Calculated properties

crystal & symmetry & system & method & remark & result \\
\hline
elemental silicon & Fd$\bar{3}$m & (111) cleavage through a layer of interstitial H, H coverage of the plane 7.8 atoms nm⁻² or 1 per primitive 1×1 cell, no net cell charge, cleavage through a 2.36 Å interlayer gap & PBEsol on rescaled r2SCAN geometries & not checked against measurements; the guests' form in the crystal is probably only metastable & change in the work of rigid separation from the pure host value, per hydrogen atom -2.01 eV; peak cohesive stress in unrelaxed cleavage, approximated by the stress at r2SCAN's peak-stress opening 7.54 GPa; relative change in cohesive strength vs. the pure crystal (estimated at the r2SCAN peak-stress separation) -64.7 % \\
single ruthenium adatom on Cu(111) whose surface layer is a quarter Sn & - & - & r2SCAN+rVV10 & functionals disagree on its spin; the added element's arrangement is assumed & energy change when the adatom swaps with a surface atom -0.920 eV \\
solid Sn(C4H10Se)2Cl4 (C4H10Se has SMILES CC[Se]CC) & - & crystalline molecular solid, P21/c symmetry, primitive-cell Z = 2 & PBE0-D4//rev-vdW-DF2 & the same calculation in rev-vdW-DF2 missed its lab check on differences between like compounds; melting and decomposition are ignored; this method overstates metal-organics' vapor pressures, on average over tenfold & log10 of the vapor pressure in Pa at 25 °C -5.6; log10 of the vapor pressure in Pa at 175 °C 2.6; log10 of the vapor pressure in Pa at 225 °C 4.2; log10 of the vapor pressure in Pa at 275 °C 5.5; temperature for a sublimation pressure of 1 Torr 436 K \\
InGaZnO4 & P2/m & interstitial O, with its cations ordered, net spin 0 μB at charge +2 and 1 μB at charge +1 & DD-r2SCAN & one vibration describes it poorly; the carrier changes its orbital on the way; such barriers missed their lab check, and real ones can be far lower & classical barrier for electron capture at charge state +2 (configuration-coordinate diagram) 0.22 eV; classical hole trapping barrier from configuration-coordinate potential energy curves, defect charge +1 before capture 0.96 eV \\
disilicon dinitride oxide & Cmc2$_1$ & interstitial H, ground-state configuration along the migration path & HSE & a rival form or path lies close; not checked against measurements & lowest diagonal component of the elastic dipole tensor in its principal axes, for charge state -1 and a Fermi level at the valence band edge (positive if it swells the crystal) -0.2 eV; intermediate principal value of the elastic dipole tensor (positive = expansive) for charge state -1, Fermi level at the VBM 4.0 eV; largest elastic dipole eigenvalue at charge -1, Fermi energy at the valence-band maximum (positive if the lattice expands) 11.1 eV \\
(2×1)-reconstructed Si(001) slab with the remaining surface sites capped by Cl atoms & - & reaction Br* + H* → HBr(g) (recombinative desorption) at the two atoms of one dimer (Ge-Br and Ge-H), 2.36 nm² surface cell & HSE06-D3(BJ)//r2SCAN+rVV10 with a ωB97M-V cluster correction & r2SCAN+rVV10 missed its lab check on barriers & reaction barrier 1.86 eV; E$_a$,rev (from adsorbed products) 0.23 eV; overall barrier for reaction and desorption, taken as the largest uphill energy difference from any earlier to any later state 2.34 eV \\
NiAs-type IrSn & P63/mmc & (10-11) top surface, current in that plane and perpendicular to [-12-10], single crystal with fully diffuse surfaces & r2SCAN + a Boltzmann size-effect model & not checked against measurements; its bulk resistivity comes from a calculation that missed its lab check & ρ(295 K) of a square wire, w = h = 5 nm 45.5 micro-ohm cm; ρ(295 K) of a square wire, w = h = 10 nm 29.6 micro-ohm cm; ρ(295 K) of a square wire, w = h = 20 nm 21.4 micro-ohm cm \\
OH adsorbed on hydroxylated monoclinic HfO2(001), with 7.6 bridging OH per nm² & - & coverage 0.95 per nm², intact & r2SCAN+rVV10 & - & E$_{def}$(surface) 0.56 eV; adsorbate contribution to the deformation energy 0.01 eV; adsorbate-surface interaction energy E$_{int}$ at the adsorbed geometry -2.10 eV; dispersion component of the adsorption energy from the nonlocal correlation functional -0.13 eV; ΔZPE of adsorption 0.13 eV; top harmonic vibrational wavenumber of the adsorbate 3797 cm-1 \\